{"formula": "perovskite-type BaTiO3 in which yttrium replaces 4 of the barium atoms and aluminum replaces 4 of the titanium atoms in 8 formula units", "case": "one quasi-random cell, stress-free, space group P1", "xc": "DFT (LDA)", "remark": "not checked against measurements", "calculated E_g [eV]": 2.49}
{"formula": "wurtzite GaN with Sr on 16.7% of the cation sites and Sn on 16.7% of the cation sites", "case": "stress-free, one quasi-random Ga32Sr8Sn8N48 cell", "xc": "HSE06 on r²SCAN+rVV10 geometries", "remark": "this method missed its lab check", "calculated E_g (counting any defect levels) [eV]": 1.26}
{"formula": "silicon-doped wurtzite Al0.75Sc0.25N (6.25% of the cation sites) with 2.08% compensating cation vacancies", "case": "(0001) film at +1% biaxial strain, one quasi-random Al32Sc12Si3N48 cell, lowest unconstrained path found for polarization reversal in 48 formula units", "xc": "HSE06 on r²SCAN+rVV10 geometries", "calculated E_g (at the transition state) [eV]": 4.10}
{"formula": "Ge/Ti co-substituted ZrO2 (monoclinic, P21/c) with cation fractions of 6.25% and 6.25%, respectively", "case": "stress-free, one quasi-random Zr28Ge2Ti2O64 cell", "xc": "HSE06 on r²SCAN+rVV10 geometries", "remark": "not checked against measurements", "calculated E_g (counting any defect levels) [eV]": 4.70}
{"formula": "layered hexagonal GaN doped with 4.17 cat% Cr, held flat", "case": "stress-free, one quasi-random Ga46Cr2N48 cell", "xc": "DFT (r2SCAN)", "remark": "the same calculation in HSE06 missed its lab check", "calculated E_g (counting any defect levels) [eV]": 1.10}
{"formula": "Al0.67Sc0.33N with dual cation substitution by Zn (8.33%) and Hf (8.33%) in the layered-hexagonal (h-BN-type) phase, layers held planar", "case": "stress-free, one quasi-random Al24Sc16Hf4Zn4N48 cell", "xc": "DFT (LDA)", "remark": "the same calculation in HSE06 missed its lab check", "calculated E_g (counting any defect levels) [eV]": 0.84}
{"formula": "polar orthorhombic (Pca21) Hf0.5Zr0.5O2 with Y on 9.38% of the cation sites and V on 9.38% of the cation sites", "case": "stress-free, one quasi-random Hf13Zr13Y3V3O64 cell", "xc": "r²SCAN+rVV10", "remark": "not checked against measurements; the polar phase is strongly distorted", "calculated E_g (counting any defect levels) [eV]": 2.34}
{"formula": "ZrSSe/ZrSe2 van der Waals bilayer in AbC BcA stacking, upper ZrSSe layer with Se facing ZrSe2, S facing vacuum and Zr in between", "case": "sites lettered from the bottom, anions in capitals, strained to a common lattice", "xc": "rev-vdW-DF2 with spin-orbit coupling", "remark": "not checked against measurements; rough, as the gap is nearly or fully closed", "calculated E_g [eV]": 0.08}